DFT results

When Zr2AgZn6 [P6/mmm, no. 191] is calculated with GGA-PBEsol, the E_f is -0.2 eV/atom.